According to PBEsol, a cluster of 6 In atoms on α-cristobalite SiO₂(101) terminated by 2.4 OSi(CH3)3 and 2.4 OH groups per square nanometer (lowest-energy geometry found, no chemical reaction with the support) (remark: the same calculation in r2SCAN+rVV10 missed its lab check; may include a change of the surface itself) has a binding energy per atom against free atoms (positive if bound) of 1.75 eV and an energy to split into adsorbed clusters of 3 and 3 atoms of 3.43 eV.